Simulation summary

## rhombohedral Zn5S3Se2 (11-20) (space group R3m, rhombohedral), 5.9 Å film
RPBE results
IP: 6.0 eV